Calculated properties

Formula & Symmetry & Functional & Remark & Highest phonon wavenumber at q = 0 (without LO–TO splitting) [1/cm] \\
\hline
BaAl2S4 & I422 & PET-MAD-S 1.6 (machine-learned potential) & without LO-TO splitting & 519 \\
In2GaAsSb2 & Cm & PET-OMat-S (machine-learned potential) & without LO-TO splitting & 148 \\